First-principles data

TiZrSn2O6 (P4mm, No. 99) was studied in PBE (remark: without LO-TO splitting), where its maximum zone-center phonon frequency (no LO-TO splitting) equals 784 1/cm.

Within r²SCAN, YSc4N5 (R-3m, No. 166) is found to have a wavenumber of the lowest-lying optical phonon at the Brillouin zone centre (negative if imaginary) of 114.4 1/cm.

Within rev-vdW-DF2, V2SnPtSe8 (P3m1, No. 156) (+1% (0001) biaxial strain) is found to have a theoretical electronic band gap of 0.00 eV.

Within PBE, In4CuZnO8 (F-43m, No. 216) is found to have a magnetic moment of 0.07 Bohr magnetons per atom.

GeSi5C5Sn (Cm, No. 8) (sheared by +3.6% between the [100] and [010] axes) was studied in PBEsol, where its theoretical electronic band gap equals 0.00 eV.

Al3AsSb2 (P3m1, No. 156) (-3% (11-20) biaxial strain) was studied in PBE, where its E_strained − E_unstrained equals 18.41 meV atom⁻¹ and its mean in-plane stress σ∥ (positive = tensile) equals -3.546 GPa.

A free-standing 2D crystal of ScTeCl (+3.6% in-plane uniaxial strain perpendicular to the shortest lattice vector, other dimensions fixed) was studied in r²SCAN, where its E_strained − E_unstrained equals 1.448 meV atom⁻¹ and its uniaxial membrane stress (negative in compression) equals 0.273 N/m.

GaIn3Sb4 (P-43m, No. 215) was studied in LDA (remark: doubtful), where its empirically estimated Vickers hardness equals 2.381 GPa, its speed of sound (longitudinal, polycrystalline) equals 3.494 km/s, its S-wave velocity of the polycrystalline material equals 1.651 km/s and its elastic Debye temperature θD equals 173.6 K.

SnTi2Pb3O9 (Pm, No. 6) was studied in PBE (remark: doubtful), where its hole conductivity effective mass (directional harmonic mean) equals 0.697 m₀.

Within PBEsol, ZnMn (Pm-3m, No. 221) is found to have a bulk elastic modulus of 143 GPa.

Ti3C2Si (P63/mmc) was studied in PBEsol, where its DOS within ~0.4 eV of EF equals 0.310 states/eV per atom.

Within PET-OMAD-S (machine-learned potential), Nb4Pb3Sr3S16 (C2/m, No. 12) is found to have a wavenumber of the lowest-lying optical phonon at the Brillouin zone centre (negative if imaginary) of -48.61 1/cm.